PET-OMAD-S (machine-learned potential) predicts that monoclinic ordered BaYAgSTe1.5Se0.5 [Cm] has a bulk modulus of 46 GPa.
PBEsol predicts that Cr3Si-type Nb3Rh has a bulk modulus of 220 GPa.
r2SCAN predicts that monoclinic Ge3HfO8 [P2/m] has a bulk modulus of 246 GPa.
Stillinger-Weber (force field) predicts that CdZn5STe5 [Cm] has a bulk modulus of 61 GPa.
r2SCAN gives tetragonal aluminum monoxycarbide [I-42d] a bulk modulus of 168 GPa.
GFN1-xTB (tight binding) predicts that rhombohedral B4PAs2Sb [R3m] has a bulk modulus of 149 GPa.
PBEsol gives monoclinic BaSr2Au3O6 [C2/m] a bulk modulus of 58 GPa.
PBEsol predicts that monoclinic LaYSc2Au4Si4 [C2/m] has a bulk modulus of 110 GPa.
PBEsol predicts that monoclinic RbPBr6 [C2/m] has a bulk modulus of 9 GPa.
PBEsol predicts that tetragonal Hf2Pt2TlSb [I-42d] has a bulk modulus of 148 GPa.
PBEsol predicts that trigonal Hf4Si2CN [P-3m1] has a bulk modulus of 182 GPa.
PBEsol gives tetragonal RhPt3 [P4/mmm] a bulk modulus of 291 GPa.
PET-MAD-S 1.6 (machine-learned potential) gives orthorhombic In2GaAsBi2 [Imm2] a bulk modulus of 41 GPa.
PET-OMAD-S (machine-learned potential) predicts that trigonal LuIn6GaN8 [P3m1] has a bulk modulus of 135 GPa.
rVV10 gives In4Te2SeS [R3m] a bulk modulus of 28 GPa.
optB88-vdW predicts that AgHTe [P21/m] has a bulk modulus of 22 GPa.